formula  system  functional  forming Zn–Cl bond length [Å]  Mayer bond order (MBO) of the Zn–Cl bond being formed
transition state for the gas-phase ligand-exchange reaction Rh(C₂H₅)₂Cl + Zn(C₂H₅)₂ → Rh(C₂H₅)₃ + Zn(C₂H₅)Cl  singlet path  ωB97X-D3(BJ)  4.41  0.00